Simulation summary

Ruddlesden-Popper Ba2SnO4 in I4/mmm by r²SCAN → density 6.60 g cm⁻³, formation energy with respect to competing phases -30 meV/atom, energy of cohesion 5.28 eV atom⁻¹ [experiment: Ba2SnO4 (I4/mmm): density = 6.4 g/cm³ (nanostructure, experimental, nanocrystalline powder, hydrostatic in toluene)]
PaGeSe in I4/mmm by r2SCAN+rVV10 → density 9.73 g cm⁻³, formation energy with respect to competing phases -82 meV/atom, energy of cohesion 5.70 eV atom⁻¹, N(E$_{F}$) 0.86 per eV per atom
polonium(IV) oxide in Fm$\bar{3}$m, cubic by r²SCAN → density 9.87 g cm⁻³, energy of cohesion 3.63 eV atom⁻¹ [experiment: density = 8.96 g/cm³]
CaZn2N2 in P-3m1 by r²SCAN → density 5.39 g cm⁻³, formation energy with respect to competing phases -96 meV/atom, energy of cohesion 3.47 eV atom⁻¹